DFT results

tetragonal Ba5In [P4/mmm, no. 123], -1.2% equibiaxial strain in (100) by GGA-PBEsol (remark: without LO-TO splitting) -> top zone-centre optical mode 88 cm^-1
Bi2Ti4O11 [C2/m], +2% biaxial strain in the (001) plane by TASK -> calculated lowest direct band-gap energy E_dir 3.342 eV
orthorhombic KTlAgTaSe4 [I222, no. 23] by GGA-PBEsol -> hole effective mass (harmonic mean over directions) 0.800 m_0
trigonal Sr3Ga3Ge2SbO14 [P321, no. 150], +1.5% equibiaxial strain in (0001) by r2SCAN+D3(BJ) -> strain energy 3.155 meV/atom, mean in-plane stress (negative in compression) 2.457 GPa
AlCu3 [P4/mmm] by PET-OMat-S (machine-learned potential) -> mean atomic volume 12.4 Å^3/atom
Mo3S5Se [R3], on the lattice of Zr3S5Se by PBEsol+DMFT -> maximum long-time d-shell magnetic moment in the paramagnetic phase 0.080 Bohr magnetons, largest unscreened (instantaneous) d-shell local moment 1.712 Bohr magnetons
orthorhombic Sc2GaP [Cmcm, no. 63] by PET-OMat-S (machine-learned potential) -> mean atomic volume 19.6 Å^3/atom
rhombohedral ordered GaP0.6Sb0.4 [R3m, no. 160] by GGA-PBEsol -> stiffness matrix element C44 34.96 GPa, νH 0.257, HV (empirical estimate) 5.802 GPa, longitudinal wave velocity of the polycrystalline aggregate 4.909 km s⁻¹, polycrystalline shear wave velocity 2.807 km s⁻¹, Debye characteristic temperature from elastic data 325.0 K